| crystal | space group | case | method | r2SCAN molecular adsorption energy of CO2 [eV] |
|---|---|---|---|---|
| La2Zn12Al5 | R-3m | (10-11) surface | r2SCAN | -1.03 |
| CaCu4Sn2 | I4/mcm | (100) surface | r2SCAN | -0.66 |
| tetragonal CeZn2Al2 (112) surface | #139 | - | r2SCAN | -1.28 |
| tetragonal YCu9Sn2 (110) surface | #127 | - | r2SCAN | -0.74 |
| cubic Ca2Ni21B6 (100) surface | #225 | - | r2SCAN | -1.90 |
| Ti6InBi | Amm2 | (001) surface | r2SCAN | -3.01 |
| lead molybdenum sulfide Chevrel phase (10-11) surface | - | - | r2SCAN | -0.36 |
| tetragonal Pd4Cu3Si (100) surface | #139 | - | r2SCAN | -0.12 |
| orthorhombic ScInSn (010) surface | #63 | - | r2SCAN | -1.92 |
| CuAsTe | Pnma | (100) surface | r2SCAN | -0.13 |
| tetragonal Cu8Si (301) surface | #139 | - | r2SCAN | -0.09 |